{"formula": "triclinic C19H12O2S", "sg": "P-1", "xc": "r2SCAN+rVV10", "electron band mass [m_e]": 7.90}
{"formula": "monoclinic Ba4AsSe2I", "sg": "P2/m", "xc": "r2SCAN+rVV10 shifted to the HSE06 gap", "n(0)": 2.43, "electronic contribution to the dielectric constant": 5.88, "real refractive index (589 nm)": 2.56, "Δn (long-wavelength limit)": 0.085, "birefringence Δn at 589 nm": 0.204, "threshold energy for direct absorption of 1 per micrometer [eV]": 1.20}
{"formula": "triclinic Gd4Zr3O12", "sg": "P-1", "xc": "r²SCAN", "n-type DOS effective mass [m_e]": 8.4, "electron effective density of states (Nc) at 300 K [cm^-3]": 6.1e+20, "energy offset of the next same-spin conduction band [eV]": 0.04, "hole effective mass m_h* [m_e]": 14, "density-of-states mass m_d* for holes [m_e]": 9.0, "VB effective density of states at 300 K [cm^-3]": 6.8e+20}
{"formula": "Sc2S3-type lutetium(III) selenide", "xc": "r2SCAN+rVV10", "n-type DOS effective mass [m_e]": 0.88, "electron effective density of states (Nc) at 300 K [cm^-3]": 2.1e+19, "ΔE to next CB [eV]": 0.00, "hole effective mass m_h* [m_e]": 0.69, "density-of-states mass m_d* for holes [m_e]": 1.1, "VB effective density of states at 300 K [cm^-3]": 2.9e+19}
{"formula": "Au7GeBi2", "sg": "P-4m2", "xc": "r²SCAN", "electron occupation of the 5d subshell per gold atom": 9.7, "gold 5d band centre (filled states only, Fermi level at zero) [eV]": -4.50, "electron occupation of the 4s subshell per germanium atom": 1.8, "germanium 4s band centre (filled states only, Fermi level at zero) [eV]": -8.27, "electron occupation of the 4p subshell per germanium atom": 2.8, "germanium 4p band centre (filled states only, Fermi level at zero) [eV]": -3.93}
{"formula": "orthorhombic Ca3Au5Ga6", "sg": "Pmmn", "xc": "r²SCAN", "unscreened plasma frequency [eV]": 4.07, "RMS Fermi velocity [×10⁵ m/s]": 5.99, "ρ·λ [×10⁻¹⁶ Ω m²]": 19.1, "lowest free-carrier plasma energy [eV]": 2.95, "Drude plasma energy (maximum over directions) [eV]": 5.29, "ρ_0λ along the best axis [×10⁻¹⁶ Ω m²]": 11.6}
{"formula": "monoclinic La4PTeS2", "sg": "P2/m", "xc": "r2SCAN+rVV10", "modulus of rigidity [GPa]": 41.2, "Young's modulus E [GPa]": 105, "transverse contraction ratio": 0.27, "crystallographic density D_x [g/cm³]": 5.79, "bulk modulus B [GPa]": 75.9, "A_U": 1.8}
{"formula": "MnGe2F6", "sg": "C2/c", "xc": "HSE", "largest unsigned sphere-projected magnetic moment among manganese sites [μ_B]": 4.26}
{"formula": "Dy2MoO6", "sg": "C2/c", "xc": "r²SCAN", "C11 [GPa]": 211, "C12 [GPa]": 75.1, "C13 [GPa]": 96.8, "C22 [GPa]": 219, "C23 [GPa]": 82.9, "C33 [GPa]": 256}
{"formula": "triclinic Li3BiO(OH)4·2H2O", "sg": "P-1", "xc": "r2SCAN+rVV10", "electron occupation of the 6s subshell per bismuth atom": 1.7, "barycentre of the filled part of the Bi 6s band referenced to the valence band edge E_v [eV]": -7.78, "electron occupation of the 6p subshell per bismuth atom": 1.5, "barycentre of the filled part of the Bi 6p band referenced to the valence band edge E_v [eV]": -2.90, "electron occupation of the 2p subshell per oxygen atom": 5.1, "barycentre of the filled part of the O 2p band referenced to the valence band edge E_v [eV]": -2.85}
{"formula": "triclinic C13H10N4O4", "sg": "P-1", "xc": "r2SCAN+rVV10", "electron occupation of the 2p subshell per nitrogen atom": 2.7, "barycentre of the filled part of the N 2p band referenced to the valence band edge E_v [eV]": -6.09}
{"formula": "tetragonal Y2SnSi2", "sg": "P4/mbm", "xc": "r²SCAN", "unscreened plasma frequency [eV]": 3.46, "RMS Fermi velocity [×10⁵ m/s]": 4.86, "ρ·λ [×10⁻¹⁶ Ω m²]": 22.2, "lowest free-carrier plasma energy [eV]": 3.12, "Drude plasma energy (maximum over directions) [eV]": 3.62, "ρ_0λ along the best axis [×10⁻¹⁶ Ω m²]": 22.2}
{"formula": "orthorhombic LaTmO3", "sg": "Pnma", "xc": "r²SCAN", "remark": "4f levels left out", "dE_g/dP [meV/GPa]": 10.9, "calculated slope of E_g versus the natural logarithm of volume [eV]": -1.70, "calculated direct band gap deformation potential ∂E_g,dir/∂ln V [eV]": -1.90, "bulk modulus B [GPa]": 155}
{"formula": "Sr3In2Sn4", "sg": "C2/m", "xc": "r²SCAN", "C46 [GPa]": 3.9}
{"formula": "NaGaTeSe", "sg": "Cc", "xc": "r2SCAN+rVV10", "heat of formation [eV per atom]": -0.8}
{"formula": "monoclinic IrZn4Ga", "sg": "C2/c", "xc": "r²SCAN", "unscreened plasma frequency [eV]": 2.73, "RMS Fermi velocity [×10⁵ m/s]": 5.21, "ρ·λ [×10⁻¹⁶ Ω m²]": 37.0, "lowest free-carrier plasma energy [eV]": 2.44, "Drude plasma energy (maximum over directions) [eV]": 3.00, "ρ_0λ along the best axis [×10⁻¹⁶ Ω m²]": 34.3}
{"formula": "rhombohedral K7CaY2B15O30", "sg": "R32", "xc": "r²SCAN", "electron occupation of the 2p subshell per oxygen atom": 5.0, "barycentre of the filled part of the O 2p band referenced to the valence band edge E_v [eV]": -2.49}
{"formula": "monoclinic K3Ta2S11", "sg": "C2/c", "xc": "r2SCAN+rVV10", "effective mass m_n* for electrons 6° away from the a axis [m_e]": 4.0, "m_e* along b [m_e]": 5.6, "electron mass 6° off the ab-plane normal [m_e]": 13}
{"formula": "In2Sn3S7", "sg": "P21/m", "xc": "r²SCAN", "electron band mass [m_e]": 0.67}
{"formula": "orthorhombic La3MoO7", "sg": "Cmcm", "xc": "r2SCAN+U", "Néel temperature T_N [K]": 4.4, "mean-field transition temperature T_MF [K]": 8.0, "θ_CW [K]": -4.2, "width of the magnon spectrum [meV]": 4.5, "maximum magnon velocity [km s⁻¹]": 1.9, "lowest spin-wave speed c_min [km s⁻¹]": 1.1}
{"formula": "tetragonal Zr4NbRu5", "sg": "P4/mmm", "xc": "r²SCAN", "mean atomic volume [Å³/atom]": 17}
{"formula": "trigonal Pt2GaTe3", "sg": "P-3m1", "xc": "r2SCAN+rVV10", "d_NN(Pt–Ga) [Å]": 2.64, "d_NN(Pt–Te) [Å]": 2.64}
{"formula": "La12SnSi6", "sg": "Im-3", "xc": "r²SCAN", "ε″ (interband, 3 eV)": 11, "ε″ (interband, 5 eV)": 6.5}
{"formula": "tetragonal CuMgFeF6", "sg": "P4_2nm", "xc": "r2SCAN+U shifted to the HSE06 gap", "calculated offset of the absorption onset above the band gap [eV]": 0.05, "threshold energy for direct absorption of 10 per micrometer [eV]": 1.33, "direct-transition absorption coefficient α(589 nm) [per μm]": 0.57}